Computed values

* orthorhombic BaCuVS3 (Cmcm): r²SCAN magnetization 0.19 T, spin polarization P at the Fermi energy 100 %
* Zr4Zn (I4/m): r²SCAN magnetization 0.047 T, spin polarization P at the Fermi energy 15 %
* β-manganese pyrovanadate: r²SCAN+U magnetization 0.83 T
* tetragonal Mg2ZrFeRh4 (P4/mmm): r²SCAN magnetization 0.41 T, spin polarization P at the Fermi energy 9 %
* rhombohedral MnCo2NiGa4 (R-3m): r²SCAN magnetization 0.66 T, spin polarization P at the Fermi energy 4 %
* Fe3O2F4 (C2): r²SCAN+U magnetization 0.11 T
* tetragonal Ti5Ga2Si (I4/mcm): r²SCAN magnetization 0.37 T, spin polarization P at the Fermi energy -8 %
* Na4BaCu3F12 (Im-3): r²SCAN+U magnetization 0.14 T
* rhombohedral NiInO3 (R3c): r²SCAN+U magnetization 0.22 T, spin polarization P at the Fermi energy 100 %
* hexagonal PuHSe (P-6m2): r²SCAN magnetization 1.09 T, spin polarization P at the Fermi energy 100 %
* triclinic Mg9Fe3Al8Si12O48 (P1): r²SCAN+U magnetization 0.062 T
* CaLa3Ir (C2): r²SCAN magnetization 0.022 T, spin polarization P at the Fermi energy 2 %
* triclinic NaNp2Cl8 (P-1): r²SCAN+rVV10 magnetization 0.27 T
* tetragonal Ta2Ru3 (I4/mmm): r²SCAN magnetization 0.072 T, spin polarization P at the Fermi energy 43 %
* tetragonal Li2LaNpF8 (I-4): r²SCAN+U magnetization 0.29 T
* AmOBr (P4/nmm): r²SCAN magnetization 1.06 T, spin polarization P at the Fermi energy 100 %